First-principles data

Crystal	Symmetry	System	Theory	Remark	Substitution energy [eV]
GeSe	-	Cu substituting for Ge in a sheet, 1 in 16	DFT-PBEsol	doubtful	0.74
InGaN2	P3m1	Hg substituting for In, 1 in 9	DFT-PBE	-	3.35
Sc2In2GaN5	Cm	C substituting for N (site 4 of 5), 1 in 15	DFT-PBEsol	-	3.33
ZrPtSi2	Pmn21	Ir substituting for Pt, 1 in 8	PET-OMAD-S (machine-learned potential)	-	-0.07
monoclinic Y2GeSiO7	No. 8	Cl_O (site 5 of 5), 1 out of 21	DFT-PBE	doubtful	4.95
rhombohedral TiSiC2	No. 160	Zr_Ti, at a (0001) biaxial strain of -1% (ordered structure's axes), site fraction 1/16	DFT-PBEsol	-	0.55
TiNbCo6	P4/mmm	Ta substituting for Nb, 1 in 4	DFT (LDA)	doubtful: it includes the strain energy of another functional's geometry	-0.30
cubic Rh2As	No. 225	Sb_As, 1 out of 8	r2SCAN+rVV10	doubtful: it includes the strain energy of another functional's geometry	0.65